tetragonal AsLaNiRhSn [P4/nmm]
functional: HSE06
DOS within ~0.4 eV of E_F: 0.436 states/eV per atom

monoclinic Br2NbSe2 [C2/m], Te substitutional on Se (Te_{Se}) (site 1 of 2), 1/20 substitution
functional: vdW-DF-cx
calculated largest E_g near the Fermi energy: 0.743 eV
calculated energy gap between occupied and unoccupied states: 0.743 eV

hexagonal InPdTb [P-62m]
functional: HISS
calculated band-gap energy: 0.00 eV

orthorhombic Ag2K2S4Ti [C222], Ga substitutional on Ti (Ga_{Ti}), 1/4 substitution
functional: r2SCAN
lattice parameter along the a axis: 5.964 Å
b-axis length: 12.94 Å
cell parameter along the c axis: 5.947 Å
average bond length at the dopant site (4 nearest neighbors): 2.305 Å
volume change per atom: 0.629 %